Computed values

SG4 gives WRu3CoSi5 (space group P4mm) a theoretical VBM–CBM gap of 0.0 eV.
DFT (PBEsol) predicts that the (11-20) Al2Ga2NP3 surface (space group P3m1) (9.2 Å slab) has an E_vac − E_VBM of 5.4 eV.
DFT (r2SCAN) predicts that the (100) AgMo5 surface (space group C2/m) (7.7 Å slab) has a near-Fermi-level density of states (DOS, window half-width ≈ 0.2 eV) of 0.745 states/eV per atom.
HSE12s gives O3SZn4 (space group I-42m) a theoretical VBM–CBM gap of 2.6 eV.
BEEF-vdW gives Y3LuAs2SbBi (space group Pm) (remark: doubtful: it includes the strain energy of another functional's geometry) a mixing energy relative to Lu4As2SbBi and Y4As2SbBi in the P2/m structure of 0.402 meV atom⁻¹.
r2SCAN+D3(BJ) gives Mg_Ga (site 2 of 3) in As2Ga3In2P3 (space group Cm) (1 out of 9) (remark: doubtful) a substitutional energy of 0.1 eV.
DFT (r2SCAN) predicts that Ag_Pt (next to 4 Mg and 8 Pt) in BiMgPt6 (space group P4/mmm) (1 out of 24) has a near-Fermi-level density of states (DOS, window half-width ≈ 0.4 eV) of 0.450 states/eV per atom.
DFT (r2SCAN) gives Bi2O8SiSr (space group P-3) a mean atomic volume of 14 A^3/atom.
BLYP+D3 gives Ge substituting for B (site 1 of 2) in ZnB4O7 (space group Cmcm) (1 in 16) (remark: doubtful: it includes the strain energy of another functional's geometry) a substitutional energy of 6.0 eV.
DFT (r2SCAN) gives CuGa4Ir3Sr2 (space group P-4m2) a near-Fermi-level density of states (DOS, window half-width ≈ 0.4 eV) of 0.427 states/eV per atom.
DFT (PBEsol) predicts that Pt2Ti2SiGe (space group P4mm) has a near-Fermi-level density of states (DOS, window half-width ≈ 0.4 eV) of 0.523 states/eV per atom.
BEEF-vdW predicts that the (110) surface of Rh5Cu (space group C2/m) (10.2 Å film) (remark: doubtful: it includes the strain energy of another functional's geometry) has a γ_surf of 2.3 J m⁻².
DFT (r2SCAN) predicts that Au_Ge (4-fold site) in titanite-type CaGe2O5 (space group C2/c) (1 out of 8) has a net spin magnetization integrated over the cell of 1 Bohr magnetons and a largest single-site spin moment (m_max) of 0.241 Bohr magnetons.
hybrid DFT (HSE06) gives Al substituting for Cd in BaCdOSe (space group P63mc) (1 in 8) a substitutional energy of -0.6 eV.
DFT (r2SCAN) predicts that Si_Bi in Ba2BiNSr (space group P2/m) (1 out of 6) (remark: doubtful) has a net spin magnetization integrated over the cell of 0.250 Bohr magnetons and a largest single-site spin moment (m_max) of 0.048 Bohr magnetons.
PET-OMat-S (machine-learned potential) gives the (111) CIn2Ni6 surface (space group Fm-3m) (17.3 Å slab) a γ_surf of 1.2 J m⁻².
DFT (r2SCAN) gives neutral v_Fe in AlFe2Si (space group Pm-3m) (supercell of 32 atoms) an average outward movement of the atoms coordinating the defect site of 0.028 Å and a largest displacement magnitude among host-lattice atoms of 0.168 Å.
DFT (PBEsol) predicts that Si_Ge in Ge3Y5 (space group P63/mcm) (1 out of 12) has a near-Fermi-level density of states (DOS, window half-width ≈ 0.4 eV) of 0.648 states/eV per atom.
DFT (PBEsol) gives AgHfW (space group P4/nmm) a near-Fermi-level density of states (DOS, window half-width ≈ 0.4 eV) of 0.468 states/eV per atom.
DFT (PBEsol) gives a (110) film of Pt2Ag3 (about 9 Å thick ({210} on the underlying cubic axes), with Cu for the outermost Ag) a near-Fermi-level density of states (DOS, window half-width ≈ 0.2 eV) of 0.618 states/eV per atom.
EAM (force field) gives the (100) D022 MoNi3 surface (space group I4/mmm) (3.5 Å slab) a γ_surf of 1.9 J m⁻².
MACE-MPA-0+D3(BJ) (machine-learned potential) predicts that neutral v_Ge (site 1 of 2) in C4Ge3Si (space group P-6m2) (32-atom supercell, referenced to the pure elements) has an energy of formation of 4.4 eV.
DFT (PBEsol) gives neutral v_Al in AlGeY (space group I4/mmm) (supercell of 30 atoms) a near-Fermi-level density of states (DOS, window half-width ≈ 0.4 eV) of 0.368 states/eV per atom.
DFT (r2SCAN) gives the (11-20) B8 BaO surface (3.7 Å slab) a γ_surf of 0.4 J m⁻².
DFT (PBEsol) predicts that Cl_S in GeSSc2 (space group R-3m) (1 out of 7) has a substitutional energy of 0.9 eV.
AM05 gives RbKSrCr2O8 (space group R3m) a theoretical VBM–CBM gap of 3.0 eV.
DFT (r2SCAN) gives the (100) Ni5Pt2 surface (space group C2/m) (4.0 Å slab) a near-Fermi-level density of states (DOS, window half-width ≈ 0.2 eV) of 0.865 states/eV per atom, an electron spin polarization in an energy window around EF of -67.61 % and a largest single-site spin moment (m_max) of 1.086 Bohr magnetons.
RPA@r2SCAN gives Nb2Si (space group I4/mcm) a formation energy per atom of -0.6 eV per atom.
r2SCAN+D3(BJ) predicts that Se6Sn2V (space group C2/m) has a cell parameter a of 19.77 Å, a b of 3.705 Å, a lattice constant c of 5.943 Å, a D_calc of 5.816 g/cm3, an average nearest-neighbor distance of 2.610 Å and a ∠(a, c) of the conventional cell of 90.26 °.
hybrid DFT (HSE06) predicts that neutral Sb_Ru in HfRuSb (space group F-43m) (24-atom supercell, referenced to the pure elements) (remark: doubtful: it includes the strain energy of another functional's geometry) has an energy of formation of -0.1 eV.
DFT (r2SCAN) predicts that OSr2Te (space group Cmcm) has a formation energy per atom of -2.4 eV per atom.
OFR2 predicts that neutral v_Mn in FeMnO6Sr2 (space group P4/mmm) (supercell of 40 atoms) has a near-Fermi-level density of states (DOS, window half-width ≈ 0.4 eV) of 0.379 states/eV per atom, an electron spin polarization in an energy window around EF of 40.29 %, a net spin magnetization integrated over the cell of 20.57 Bohr magnetons and a largest single-site spin moment (m_max) of 2.827 Bohr magnetons.